DFT results

Ag7AlF12 (P-1) by r2SCAN -> bulk modulus K 51 GPa